HgZnSeTe(11-20) surface (P3m1), slab thickness = 8.6 Å by PBEsol => conduction band minimum below the vacuum level 4.20 eV
BaIn2Te4(100) surface (I422), slab thickness = 8.5 Å by LDA => conduction band minimum below the vacuum level 4.26 eV
Sn3S2Se4 (C2/m), sheet, 2 layers by LDA => conduction band minimum below the vacuum level 5.56 eV
ZrSeHI (R3m), ultrathin sheet, 2-layer by LDA (remark: doubtful) => conduction band minimum below the vacuum level 2.78 eV
ordered AlAs0.5Sb0.5(010) surface (Pmc2_1), slab thickness = 21.7 Å by HLE16 => conduction band minimum below the vacuum level 4.77 eV
MgTiO3(100) surface (P-1), slab thickness = 15.1 Å by HSE06 => conduction band minimum below the vacuum level 1.29 eV
Ba2MgAsSb, (100)-oriented slab, with a thickness of about 10 Å, orientation given in the ordered crystal's own axes by HSE12s => conduction band minimum below the vacuum level 2.56 eV
AcHO2(100) surface (P2_1), slab thickness = 8.5 Å by PBEsol => conduction band minimum below the vacuum level 1.40 eV